crystal, symmetry, method, enthalpy of formation [eV atom⁻¹]
Bi2SnTi8, "C2/m, monoclinic", r2SCAN meta-GGA, -0.21
Ba5OSe4, "I4, tetragonal", r2SCAN+rVV10, -2.40
MgNi6Zn5, "Immm, orthorhombic", r2SCAN meta-GGA, -0.23
FeN2Zr4, "Cmcm, orthorhombic", r2SCAN meta-GGA, -1.16
Cu4RhSc, "F-43m, cubic", r2SCAN meta-GGA, -0.28
H2KNO3Se, "P21/c, monoclinic", r2SCAN+rVV10, -0.88
HfO6Se2, "P21/c, monoclinic", r2SCAN meta-GGA, -1.81
Al5Mg, "Amm2, orthorhombic", r2SCAN meta-GGA, 0.05
Ca4MgTe5, R-3m, r2SCAN+rVV10, -1.73
Cs3Cu8Se6, "C2/m, monoclinic", r2SCAN meta-GGA, -0.56
C6H8N2O4, P21/c, r2SCAN+rVV10, -0.44
AsCuPdSbSr, "P4/nmm, tetragonal", r2SCAN meta-GGA, -0.69